First-principles data

We ran r2SCAN+rVV10 on amorphous Sb25Ge11Se64 (remark: a learned potential made the glass) and found that its electronic contribution to the dielectric constant is 8.59 and its ε_static is 22.4.
When glassy Si0.62Ca0.38O1.22N0.27 is calculated with r2SCAN+rVV10 (remark: a learned potential made the glass), the electronic contribution to the dielectric constant is 2.85 and the ε_static is 9.33.
We ran r2SCAN+rVV10 on glassy Na2O/CaO-doped SiO2 (6.4 mol% Na2O and 6.4 mol% CaO) (remark: a learned potential made the glass) and found that its electronic contribution to the dielectric constant is 2.24 and its ε_static is 4.89.
When glassy Hf0.93Al0.07O1.17N0.53 is calculated with r2SCAN+rVV10 (remark: a learned potential made the glass), the electronic contribution to the dielectric constant is 5.37 and the ε_static is 22.7.
When glassy Se49Sb34Ge17 is calculated with r2SCAN+rVV10 (remark: a learned potential made the glass), the electronic contribution to the dielectric constant is 13.0 and the ε_static is 26.0.
When glassy In2O3-SnO2-Ga2O3-ZnO (26 mol% ZnO, 21.2 mol% In2O3 and 15.8 mol% Ga2O3, balance SnO2) is calculated with r2SCAN+rVV10 (remark: a learned potential made the glass), the electronic contribution to the dielectric constant is 4.22 and the ε_static is 15.7.
When glassy Ta2O5-doped ZrO2 (16.3 mol% Ta2O5) is calculated with r2SCAN+rVV10 (remark: a learned potential made the glass), the electronic contribution to the dielectric constant is 4.66 and the ε_static is 22.2.
When glassy SiO2-P2O5-TiO2 (18.8 mol% TiO2 and 17.6 mol% P2O5, balance SiO2) is calculated with r2SCAN+rVV10 (remark: a learned potential made the glass), the electronic contribution to the dielectric constant is 2.52 and the ε_static is 5.47.
We ran r2SCAN+rVV10 on amorphous Nb53Ta47 oxide (remark: a learned potential made the glass; the cells have voids) and found that its electronic contribution to the dielectric constant is 4.20 and its ε_static is 21.1.
We ran r2SCAN+rVV10 on glassy SiO2-SrO-CaO (33 mol% SrO and 8 mol% CaO, balance SiO2) (remark: a learned potential made the glass) and found that its electronic contribution to the dielectric constant is 2.60 and its ε_static is 8.41.
When glassy Ta2O5-Y2O3 (29 mol% Y2O3, balance Ta2O5) is calculated with r2SCAN+rVV10 (remark: a learned potential made the glass), the electronic contribution to the dielectric constant is 4.15 and the ε_static is 19.0.
When glassy Si0.94Ca0.06O0.28N1.11 is calculated with r2SCAN+rVV10 (remark: a learned potential made the glass), the electronic contribution to the dielectric constant is 3.77 and the ε_static is 8.69.
When amorphous Zn62In20Ga13Sn5 oxide is calculated with r2SCAN+rVV10 (remark: a learned potential made the glass), the electronic contribution to the dielectric constant is 4.25 and the ε_static is 14.6.
We ran r2SCAN+rVV10 on glassy SiO2-Y2O3-HfO2 (34.9 mol% HfO2 and 20.5 mol% Y2O3, balance SiO2) (remark: a learned potential made the glass) and found that its electronic contribution to the dielectric constant is 3.36 and its ε_static is 13.5.
When glassy Al0.53Hf0.47O0.83N0.6 is calculated with r2SCAN+rVV10 (remark: a learned potential made the glass), the electronic contribution to the dielectric constant is 4.63 and the ε_static is 17.8.
We ran r2SCAN+rVV10 on glassy ZrO2-SiO2 (27 mol% SiO2, balance ZrO2) (remark: a learned potential made the glass) and found that its electronic contribution to the dielectric constant is 4.04 and its ε_static is 17.9.
When amorphous Si50B39Ge11 oxide is calculated with r2SCAN+rVV10 (remark: a learned potential made the glass; the cells have voids), the electronic contribution to the dielectric constant is 2.24 and the ε_static is 3.94.
We ran r2SCAN+rVV10 on glassy Hf0.69Sc0.31O1.27N0.38 (remark: a learned potential made the glass) and found that its electronic contribution to the dielectric constant is 5.12 and its ε_static is 23.1.
We ran r2SCAN+rVV10 on glassy CaO/P2O5-doped SiO2 (15.2 mol% CaO and 8.7 mol% P2O5) (remark: a learned potential made the glass; the cells have voids) and found that its electronic contribution to the dielectric constant is 2.31 and its ε_static is 5.13.
When glassy ZrO2-La2O3-TeO2 (37.4 mol% ZrO2 and 7 mol% La2O3, balance TeO2) is calculated with r2SCAN+rVV10 (remark: a learned potential made the glass), the electronic contribution to the dielectric constant is 4.34 and the ε_static is 19.7.
We ran r2SCAN+rVV10 on glassy Se54As26Ge20 (remark: a learned potential made the glass) and found that its electronic contribution to the dielectric constant is 7.66 and its ε_static is 10.2.
We ran r2SCAN+rVV10 on glassy Al2O3-SnO2-In2O3 (28.1 mol% Al2O3 and 20 mol% In2O3, balance SnO2) (remark: a learned potential made the glass) and found that its electronic contribution to the dielectric constant is 3.77 and its ε_static is 13.0.
When glassy In0.85Sn0.15O1.575 is calculated with r2SCAN+rVV10 (remark: a learned potential made the glass), the electronic contribution to the dielectric constant is 4.52 and the ε_static is 17.2.
We ran r2SCAN+rVV10 on glassy Si0.54N0.25H0.21 (mass density 2.555 g cm⁻³) (remark: a learned potential made the glass) and found that its electronic contribution to the dielectric constant is 9.89 and its ε_static is 13.4.